Formula, Symmetry, Case, Functional, Change of the net moment by a vacancy [μB]
stannite Cu2ZnSiTe4, #121, neutral vacancy on the copper sublattice, r²SCAN+rVV10, 0.00
LaIr2, Fd-3m, neutral Ir vacancy, r²SCAN, 0.00
Ti4CuAg, #123, neutral vacancy on the copper sublattice, r²SCAN, 0.00
CaAg2Zn3, #191, neutral vacancy on the calcium sublattice, PBEsol, 0.00
InAsS3, #36, neutral vacancy on the sulfur sublattice, HSE06+D3, 0.00
ordered ZnTe0.5Se0.5, #160, neutral vacancy on the zinc sublattice, r²SCAN, 0.00
SrAu2, #74, neutral vacancy on the strontium sublattice, LDA, 0.00
CuNi2Te4, #227, neutral vacancy on the tellurium sublattice, r²SCAN, 0.00
LiHf2N3, #63, neutral vacancy on the nitrogen sublattice, r²SCAN, 0.00
La2WN3, #12, neutral vacancy on the nitrogen sublattice, r²SCAN, 0.81
CuZn2AlSe4, #82, neutral vacancy on the selenium sublattice, r²SCAN, 0.00
Ni3(AsO4)2, #64, neutral vacancy on the oxygen sublattice, r²SCAN+U, 0.00
Ba2SrTeO6, #148, neutral vacancy on the oxygen sublattice, HSE06, 0.00
Sc3As2Se, #71, neutral vacancy on the selenium sublattice, r²SCAN, 0.00
La2AlTe, Cmcm, neutral Al vacancy, r²SCAN, 0.19
UPt8, #139, neutral vacancy on the platinum sublattice, r²SCAN+rVV10, 0.00